1. Mg-Al-In compound MgAlIn<sub>2</sub> [F222]: PET-OMat-S (machine-learned potential) (remark: doubtful) energy of mixing from MgIn3 and MgAl3 in the I4/mmm structure 79.24 meV/atom